compound, symmetry, case, experiment, method, result
Heusler ScPt₂Al, -, -, -, DFT-r2SCAN, formation energy -1.18 eV/atom
In₃GaO₆, Ia-3, -, -, DFT-HSE06, computed least direct gap 2.83 eV; computed band gap with spin-orbit coupling 2.75 eV
silicon carbide, Pbca, -, -, "a calculation of effective masses (r2SCAN on HSE06's structure, without spin-orbit coupling)", holes' distance to the next band at their edge 0.22 eV
CoNi₄BiSb₄, Cmcm, -, -, DFT-r2SCAN, magnetic moment 0.00 μB/atom
AlZr2Te2, I4/mmm, (001) surface, -, r2SCAN+rVV10, work function 3.86 eV
SrZnSe₂, Pnma, -, -, DFT-r2SCAN, computed band gap 2.12 eV
Mg₆Pd₅HfBr₃₆, P321, -, -, DFT-HSE06, computed band gap with spin-orbit coupling 1.90 eV
mariinskite (beryllium chromite), -, -, "density = 4420 kg/m³, or 4.42 g/cm³", r2SCAN+U, density 4.63 g/cm³; energy above competing phases -15 meV/atom
AgIrTe₄, P2/m, -, -, r2SCAN+rVV10, formation energy -0.18 eV/atom
Ti₈Ga₅N₄(0001) surface, P-6m2, -, -, DFT-PBEsol, surface energy 1.32 J/m2
HfMn₂Al₅, I4/mmm, -, -, DFT-r2SCAN, bulk modulus 105 GPa
MgBeSe₂, I-42d, -, -, "HSE06 with spin-orbit coupling where it matters, at 300 K", density-of-states mass of the holes in HSE06 0.84 mₑ